{"formula": "Si0.494C0.506:H glass (21 at.% H, ρ = 2.550 g/cm³)", "xc": "r2SCAN+rVV10", "remark": "a learned potential made the glass", "Young modulus [GPa]": 234, "mean bond length [Å]": 1.904, "formation energy per atom (E_form) [eV/atom]": 0.0535, "pressure [GPa]": -3.1}
{"formula": "SiB2.909C0.409N0.227 glass (ρ = 2.247 g/cm³)", "xc": "r2SCAN+rVV10", "remark": "a learned potential made the glass", "Young modulus [GPa]": 197, "mean bond length [Å]": 1.868, "formation energy per atom (E_form) [eV/atom]": 0.230, "pressure [GPa]": -7.2}
{"formula": "B3N2 glass (ρ = 2.853 g/cm³)", "xc": "r2SCAN+rVV10", "remark": "a learned potential made the glass", "Young modulus [GPa]": 434, "⟨CN⟩": 3.93, "mean bond length [Å]": 1.596, "formation energy per atom (E_form) [eV/atom]": -0.621, "pressure [GPa]": 3.1}
{"formula": "Si0.317C0.444N0.238:H glass (37 at.% H, ρ = 2.404 g/cm³)", "xc": "r2SCAN+rVV10", "remark": "a learned potential made the glass", "Young modulus [GPa]": 181, "⟨CN⟩": 3.70, "mean bond length [Å]": 1.742, "formation energy per atom (E_form) [eV/atom]": -0.245, "pressure [GPa]": 6.0}